formula; space group; case; functional; remark; result
cubic CoAl; Pm-3m, No. 221; free-standing 0.93 nm diameter [110] nanowire, 24 atoms per repeat, as Al12Co12; r2SCAN on rescaled PBEsol geometries; this method missed its lab check on elements' work functions; WF 4.14 eV
ruthenium (0001) substrate carrying an adsorbed layer of atomic fluorine; -; 1.02 nm² cell; rev-vdW-DF2; "at best metastable in rev-vdW-DF2; a forced packing, past saturation"; "electron work function at a surface coverage of 21.6 nm⁻² 8.57 eV; layer-averaged Bader charge of the adsorbates at a surface density of 21.6 nm⁻² -0.45 e"
an adlayer of CH3 on Si/Ti-terminated C54-TiSi2(131) (axes a < b < c); -; 1.11 nm² cell; rev-vdW-DF2; -; "electron work function at a surface coverage of 7.2 nm⁻² 3.72 eV; layer-averaged Bader charge of the adsorbates at a surface density of 7.2 nm⁻² -0.64 e; electron work function at a surface coverage of 8.1 nm⁻² 4.02 eV; layer-averaged Bader charge of the adsorbates at a surface density of 8.1 nm⁻² -0.61 e; electron work function at a surface coverage of 9.0 nm⁻² 4.00 eV; layer-averaged Bader charge of the adsorbates at a surface density of 9.0 nm⁻² -0.61 e"
Rh lattice-matched in-plane to an Ni(111) substrate; -; 1 monolayer; r2SCAN+rVV10; -; "work function (WF) 5.34 eV; shortest adlayer–Ni(substrate) interatomic distance, first adlayer 2.55 angstrom; mean Bader charge per first-layer atom -0.11 e; absolute Hirshfeld spin moment per atom of the top layer 0.63 μ_B; d-band center of the top layer relative to the Fermi level -2.35 eV"